Simulation summary

ordered InP0.5As0.5 in Pmn2_1, (100) slab, slab thickness = 8.6 Å by DFT (PBEsol) -> valence band maximum below the vacuum level 5.0 eV
ordered Sn0.25Si0.75 in R3m, (11-20) slab, d_slab = 6.1 Å, hydrogen termination by DFT (PBEsol) -> nucleus-to-nucleus film thickness excluding hydrogen atoms 4.224 Å, shortest distance between non-H atoms 2.347 Å
In2Al3As4Sb in Cm, neutral Al vacancy (site 1 of 3), 30-atom cell, from the pure elements by DFT (PBE) -> formation enthalpy 3.5 eV
MgZnSc4N4F4 in F-43m by AM05 (remark: doubtful: it includes the strain energy of another functional's geometry) -> enthalpy of mixing ΔH_mix from the F-43m end members MgSc2N2F2 and ZnSc2N2F2 -62.65 meV per atom
TiZrHfN3 in P3m1, v(N)^0 (next to 3 Ti and 3 Zr), supercell size: 24 atoms, reference: pure elements by PET-OMAD-S (machine-learned potential) -> formation enthalpy 3.0 eV
ordered CdSe0.75S0.25 in P-43m, v(Cd)^0, supercell size: 32 atoms, reference: pure elements by PBEsol+D3 (remark: doubtful: it includes the strain energy of another functional's geometry) -> formation enthalpy 3.6 eV
InGaAl2N4 in Pm, Sn substituting for Ga, 1 in 4 by DFT (PBEsol) -> substitution energy 2.4 eV
Al4CuPt in R-3m, C(i)^0, supercell of 24 atoms by optB86b-vdW -> density of electronic states g(E) within roughly 0.4 eV on either side of the Fermi level 0.312 states/eV per atom